Calculated properties

Formula  Space group  System  Method  Remark  Result
CaKSb  #194  -  PET-OMAD-S (machine-learned potential)  -  bulk modulus 29 GPa
Ba4N2HBr  #166  biaxially strained by -0.75% in the (0001) plane  r2SCANh+SOC  -  computed electronic band gap 1.93 eV
Cu2CdSnTe4  I-42m  +1.6% uniaxial strain along [001]  MACE-MPA-0 (machine-learned potential)  -  total energy per atom referenced to zero strain 0.653 meV per atom; uniaxial tensile stress (negative in compression) 0.427 GPa
quaternary Heusler CrFeCoGa  F-43m  -  PET-OMat-S (machine-learned potential)  without LO-TO splitting  ω_max(Γ) 255 1/cm